crystal & space group & case & method & remark & result \\
\hline
SiHF2(a) → SiF2(a) + H(a) on the Rh(111) facet & - & - & optB88-vdW//rev-vdW-DF2 & the same calculation in rev-vdW-DF2 missed its lab check; the saddle is mainly another motion than the bond's breaking & activation barrier from the adsorbed reactant 0.02 eV \\
reaction Ir(EtCp)* + H* → Ir* + EtCpH* on Ir(111) & - & EtCpH: 1-ethylcyclopentadiene & RPBE//rev-vdW-DF2 & the path may rise further; only an estimate, as no saddle converged & activation barrier from the separately adsorbed reactants 2.45 eV \\
CH3C(CH)CH* dissociation into CH3CCH* and CH* on W(110) & - & - & rev-vdW-DF2 & this method missed its lab check & activation barrier from the adsorbed reactant 0.15 eV \\
gas-phase reaction MoOF4 + SiH4 → Mo(O)HF3 + SiH3F & - & - & ωB97M-V//PBE0-D3(BJ) & not checked against measurements & reaction enthalpy at 298 K -9.5 kJ/mol; Gibbs energy of reaction at 298 K and 1 bar -18 kJ/mol; Gibbs energy of reaction at 500 K and 1 bar -24 kJ/mol; Gibbs energy of reaction at 700 K and 1 bar -30 kJ/mol \\
Cu(110) under 3% of biaxial tension & - & - & PBEsol & - & work function 4.54 eV \\
alpha-quartz silica & No. 154 & (Cu_i + Al_Si) complex, charge -1, spin 1/2, about C2 symmetry, nucleus: Al with 4 O at 1.69 to 1.75 Å, part of the defect, 2.7 Å from the atom with the most spin & DD-PBE0 on HSE06 geometries & this charge is never the stable one; the isotropic part lacks core polarization & isotropic ²⁷Al hyperfine coupling a 2.27 MHz; axial ²⁷Al hyperfine coupling b (A∥ = a + 2b) 0.24 MHz \\
defect complex of an oxygen vacancy and an added nitrogen atom near the a-SiO2/a-InGaZnO4 heterointerface (model 2) & - & depth in a-SiO2 = 0.4 Å, relative to interface 1 & r2SCAN & one site in one model; includes a wider rearrangement of the stack; not checked against measurements & binding energy (positive if bound) relative to a free N atom (charge 0 before and after) 4.05 eV; binding energy (positive if bound) relative to a free N atom (Fermi level at the VBM of amorphous InGaZnO4) 2.56 eV; binding energy (positive if bound) relative to a free N atom (Fermi level at mid-gap of amorphous InGaZnO4) 4.21 eV; binding energy (positive if bound) relative to a free N atom (Fermi level at the CBM of amorphous InGaZnO4) 4.97 eV \\
monoclinic hafnium oxide & - & point defect Cu_i, spin-polarized, total moment 0 μB at charge state +1 and 1 μB at charge state 0 & r2SCAN & one charge is never the lowest (negative U); from an extrapolated curve; such values missed their lab check & relaxation energy (charge 0, from the geometry of charge +1) 0.95 eV; Huang Rhys factor (charge 0, from the geometry of charge +1) 27 \\
reaction RuCl2(CO)3* + H* → RuCl(CO)3* + HCl* on Ru/Si-terminated CsCl-type RuSi(110) & - & - & rev-vdW-DF2 & - & Ru-Cl distance in the transition state (breaking bond) 3.71 Å; Cl-H distance in the transition state (forming bond) 1.53 Å; magnitude of the transition state's imaginary frequency (rigid slab) 603 cm-1; net Bader charge on the adsorbate in the transition state -0.87 e; zero-point correction to the forward barrier -0.10 eV \\
gaseous TaHF3⁺ & - & singlet, cation of: trifluorohydridotantalum & ωB97X-D3(BJ) & - & zero-point energy 0.387 eV; lowest harmonic wavenumber 158 cm-1; highest harmonic wavenumber 2068 cm-1 \\
elementary step CHNH* → CNH* + H* at the Si/Ti-terminated (0001) surface of Ti5Si3 & - & - & RPBE//rev-vdW-DF2 & not checked against measurements; its magnetic state may differ from rev-vdW-DF2's; the program warned about an electronic state & reaction energy (each species adsorbed separately) -0.53 eV \\
AlLi2Pd & No. 216 & cell and coordinates from the r²SCAN meta-GGA & HSE06 + Boltzmann transport with a constant relaxation time & the same calculation in r2SCAN missed its lab check on Hall coefficients for a constant mean free path; the mean Hall coefficient's sign depends on the scattering that is assumed & ordinary weak-field Hall coefficient at 295 K (negative if electron-like) 0.423 ×10⁻¹⁰ m³/C \\